trigonal AlGa$_{7}$N$_{4}$P$_{4}$ [P3m1, no. 156] by PBEsol (remark: without LO-TO splitting) -> top zone-centre optical mode 623 cm^-1
monoclinic Sn$_{2}$ZrS$_{4}$Se$_{2}$ [Cm, no. 8] by HSE06+D3(BJ) -> calculated electronic band gap 1.04 eV
orthorhombic CdSrBaAs$_{2}$ [Cmc2$_{1}$, no. 36], lattice fixed to that of BaSrMgAs$_{2}$ by HSE06 -> calculated electronic band gap 1.24 eV
tetragonal ZnZrTi$_{2}$ [P4mm, no. 99] by PBEsol -> electronic DOS in a window of about ±0.2 eV centered on the Fermi energy 1.046 states/eV per atom, mean Fermi speed 2.479 10⁵ m/s, Voigt–Reuss–Hill shear modulus 42.96 GPa, E$_{Hill}$ 114.5 GPa, C11 168.6 GPa, C12 65.53 GPa
tetragonal AlCu$_{2}$BSe$_{4}$ [I$\bar{4}$, no. 82], uniaxial [001] strain of -1.5% by GW (G0W0@r2SCAN) -> calculated electronic band gap 2.23 eV
rhombohedral ordered Zn$_{0.75}$Cd$_{0.25}$ [R$\bar{3}$m, no. 166], lattice fixed to that of Zn$_{3}$In by GAM (remark: doubtful: it relaxed to a cell whose proportions differ from the given one's by over 8%) -> calculated electronic band gap 0.00 eV
monoclinic CdZn$_{2}$BeSeTe$_{3}$ [Pm, no. 6], under 8 GPa by r2SCAN (remark: without LO-TO splitting) -> top zone-centre optical mode 529 cm^-1
tetragonal Al$_{2}$ZnCu$_{4}$Sc [P4/mmm, no. 123] by PBEsol -> average volume per atom 13.7 Å³/atom
orthorhombic Cu$_{4}$CaSrSi$_{4}$ [Cmmm, no. 65] by PBEsol (remark: doubtful: the k-mesh, or the interpolation on it, may be too coarse) -> unit-cell parameter a 5.762 Å, c-axis lattice parameter 5.789 Å
LaTaAs2 [R-3m], on the lattice of LaHfAs2 by PBEsol -> ρ$_{0λ}$ within the basal plane 21.14 10⁻¹⁶ Ω m², ρλ product along [001] 32.04 10⁻¹⁶ Ω m²
tetragonal ordered CuS$_{0.5}$Te$_{0.5}$ [P$\bar{4}$m2, no. 115] by LDA -> electronic DOS in a window of about ±0.2 eV centered on the Fermi energy 0.621 states/eV per atom, mean Fermi speed 4.739 10⁵ m/s, Voigt–Reuss–Hill shear modulus 10.21 GPa, E$_{Hill}$ 29.52 GPa, C11 102.3 GPa, C12 75.94 GPa
triclinic ZnCdMgSe$_{3}$ [P1, no. 1] by r2SCAN -> static relative permittivity 8.6
tetragonal Ga$_{4}$N$_{2}$PAs [I$\bar{4}$2m, no. 121] by PET-OMAD-S (machine-learned potential) -> average volume per atom 15.9 Å³/atom
tetragonal RuMoHf$_{2}$ [P4/mmm, no. 123] by WC -> electronic DOS in a window of about ±0.2 eV centered on the Fermi energy 0.838 states/eV per atom, mean Fermi speed 4.962 10⁵ m/s
CaTiN2 [I-42d], with the lattice vectors of CaSnN2 by r2SCAN (remark: without LO-TO splitting) -> top zone-centre optical mode 752 cm^-1
tetragonal Ga$_{2}$SbS$_{4}$ [I4/m, no. 87], (001)-plane biaxial strain: +2.4% by r2SCAN -> total energy per atom referenced to zero strain 3.477 meV atom⁻¹, mean in-plane normal stress in the tension-positive convention 0.820 GPa
orthorhombic InTi$_{3}$ [Pmmn, no. 59] by vdW-DF -> electronic DOS in a window of about ±0.2 eV centered on the Fermi energy 0.943 states/eV per atom
trigonal Cd$_{3}$Be$_{3}$SeTe$_{5}$ [P3m1, no. 156] by LDA -> effective mass of electrons 0.19 m_e
monoclinic In$_{2}$CuLiTeSe$_{3}$ [Cm, no. 8] by PBEsol+U (remark: doubtful: it includes the strain energy of another functional's geometry) -> ΔE$_{mix}$ vs. I$\bar{4}$2m LiCuIn$_{2}$Te$_{4}$ and I$\bar{4}$2m LiCuIn$_{2}$Se$_{4}$ 6.479 meV atom⁻¹
rhombohedral PtAg$_{2}$F$_{6}$ [R$\bar{3}$, no. 148], sheared by +0.75% between the [1$\bar{1}$00] and [0001] axes by PBEsol -> wavenumber of the lowest-lying optical phonon at the Brillouin zone centre (negative if imaginary) 32.29 cm^-1, ε$_{∞}$ (isotropic average) 3.362, directionally averaged long-wavelength refractive index 1.833
tetragonal Pd$_{4}$Ti [I4/m, no. 87] by r2SCAN -> phonon-limited basal-plane resistivity at room temperature 78.37 μΩ cm, c-axis resistivity due to electron-phonon scattering at room temperature 72.34 μΩ cm, total EPC strength λ 0.500, conduction-electron mean free path at room temperature 2.496 nm
Be4ZnCdSe6 [P1] by HSE06 -> heat of formation -0.86 eV/atom
Sc2Si [P-3m1] by optPBE-vdW -> wavenumber of the lowest-lying optical phonon at the Brillouin zone centre (negative if imaginary) 173.6 cm^-1
rhombohedral GaIn$_{6}$P$_{4}$As$_{3}$ [R3m, no. 160] by PBEsol (remark: without LO-TO splitting) -> top zone-centre optical mode 325 cm^-1
trigonal ordered InP$_{0.75}$As$_{0.25}$ [P3m1, no. 156] by PBEsol -> average volume per atom 26.0 Å³/atom
orthorhombic SnSTe [I2$_{1}$2$_{1}$2$_{1}$, no. 24], uniaxial [100] strain of -1% by HSE06 -> unit-cell parameter a 6.042 Å, cell parameter along the b axis 6.696 Å, c-axis lattice parameter 10.59 Å, D$_{calc}$ 4.315 g cm⁻³, average nearest-neighbor distance 2.531 Å, shortest Te–neighbor distance in the first coordination shell 2.742 Å
OsOI2 [Immm] by r2SCAN+D3(BJ) -> unit-cell parameter a 3.744 Å, cell parameter along the b axis 4.031 Å, c-axis lattice parameter 13.09 Å, D$_{calc}$ 7.732 g cm⁻³, average nearest-neighbor distance 2.296 Å
γ-AlTi by mBEEF -> average volume per atom 15.9 Å³/atom
MgCd4ZnSe6 [P3m1] by PBEsol (remark: without LO-TO splitting) -> top zone-centre optical mode 300 cm^-1
orthorhombic GeO$_{2}$ [Pna2$_{1}$, no. 33] by HSE06 -> unit-cell parameter a 5.237 Å, cell parameter along the b axis 7.224 Å, c-axis lattice parameter 5.130 Å, D$_{calc}$ 3.581 g cm⁻³, average nearest-neighbor distance 1.738 Å [experiment: GeO2 (amorphous): density = 3.604 g/cm³]
orthorhombic Ni$_{2}$Nb [Fmmm, no. 69] by HSE06 -> electronic DOS in a window of about ±0.4 eV centered on the Fermi energy 0.359 states/eV per atom
CrGe [P213], +0.5% biaxial strain in the (001) plane by MACE-MPA-0 (machine-learned potential) -> average volume per atom 13.9 Å³/atom